crystal; symmetry; case; method; CIELAB yellow-blue coordinate b*; metric chroma (C*); flat-surface absorptance averaged over the solar spectrum [%]; daylight transmittance at a film thickness of 10 nm [%]; hyperbolic bandwidth [eV]; absolute reflectance anisotropy between polarizations at 633 nm [points]
Zr3Ti2Si3; P63/mcm; wavelength: 633, thickness: 10; r2SCAN; 3; 4; 46; 19; 0.00; 6